DFT results

compound & space group & system & lab value & functional & remark & enthalpy of formation [eV/atom] \\
\hline
Ag4 Fe5 Ni1 & Pmmm, #47 & - & - & GAM & doubtful: it includes the strain energy of another functional's geometry & 0.4 \\
Ru1 Ta3 & Fm-3m, #225 & - & - & r²SCAN & - & -0.2 \\
Hf1 Ni1 Si2 & P4/nmm, #129 & - & - & HSE & doubtful: it includes the strain energy of another functional's geometry & -0.6 \\
Al1 Cu6 La2 & P-3m1, #164 & - & - & PET-OMat-S (machine-learned potential) & - & -0.2 \\
Hf2 S5 Se1 V1 & Cm, #8 & - & - & rVV10 & - & -1.3 \\
Cu2 In1 Si1 & P2_1/m, #11 & - & - & GGA-PBEsol & - & 0.0 \\
Ca3Pt2In3 & P-62m & - & - & optB88-vdW & doubtful: it includes the strain energy of another functional's geometry & -0.7 \\
karelianite (V2O3) & - & - & formation enthalpy -1230 kJ/mol (298 K) & RPA@r2SCAN & - & -2.4 \\
Al3 Cu1 Ni1 & Cmcm, #63 & - & - & OFR2 & - & -0.3 \\
Co4 Fe3 Mn5 Si2 Sn2 & I-42m, #121 & - & - & PET-OMat-S (machine-learned potential) & - & -0.1 \\
Nb1 Ni4 Ti3 & I4mm, #107 & - & - & RPA@r2SCAN & - & -0.2 \\
PbCrO4 & I41/a & - & PbCrO4 (P21/c): formation enthalpy -225.2 kcal/mol (single crystal, 298 K) & WC & doubtful: it includes the strain energy of another functional's geometry & -1.7 \\
ordered Sb2AsTe1.5Se0.5 & Cm, #8 & - & - & HSE06+D3(BJ) & doubtful: it includes the strain energy of another functional's geometry & -0.1 \\
Bi1 Fe1 Sc4 & C2/c, #15 & - & - & r²SCAN & - & -0.3 \\
ordered BaMg0.5Zn1.5Si2 & P-4m2, #115 & - & - & HSE & - & -0.3 \\
F4 Pd1 & Cmce, #64 & two-dimensional structure, 1 ML & - & rev-vdW-DF2 & doubtful: it includes the strain energy of another functional's geometry & -1.1 \\
Pt3 W1 & Pmmn, #59 & - & - & optB86b-vdW & doubtful: it includes the strain energy of another functional's geometry & -0.3 \\
TaNb3W5 & Imm2 & - & - & PET-OMat-S (machine-learned potential) & - & 0.0 \\
VSnS4 & C2/m & - & - & SevenNet-0 (machine-learned potential) & doubtful: it includes the strain energy of another functional's geometry & -0.6 \\
In1 O4 W1 & P2_1/c, #14 & - & - & r2SCAN+rVV10 & - & -2.1 \\
ordered Sr1.5Ca0.5GeS4 & C2, #5 & - & - & HSE & - & -1.5 \\
Bi6 S4 Se2 Te3 & Cm, #8 & - & - & rev-vdW-DF2 & - & -0.4 \\
Cs2MgCdSbAs & I212121 & - & - & PET-OMat-S (machine-learned potential) & - & -0.5 \\
Al6 Cu1 Ni3 & P3m1, #156 & - & - & r²SCAN & - & -0.6 \\
Ag2 F6 Mn1 & C2/m, #12 & - & - & r²SCAN & doubtful: it includes the strain energy of another functional's geometry & -2.1 \\
Ag2BrCl3 & Pm & sheet, 1 layer & - & r2SCAN+D4 & - & -0.5 \\
Ag2 Co7 Cu1 & Amm2, #38 & - & - & r²SCAN & - & 0.2 \\
Ba2CuSi3 & Fmmm & - & - & SevenNet-0 (machine-learned potential) & - & -0.5 \\
Ir2 Mo1 Ti3 & Cmmm, #65 & - & - & r²SCAN & - & -0.8 \\
Mn2CoO6 & P-31m & sheet, 1 layer & - & r2SCAN+D3(BJ) & - & -1.6 \\
SrCa3Rh2Ag2N2 & Fmmm & - & - & MACE-MPA-0 (machine-learned potential) & - & -0.5 \\
Co1 F8 Mg3 & C2/m, #12 & - & - & GGA-PBEsol & - & -3.1 \\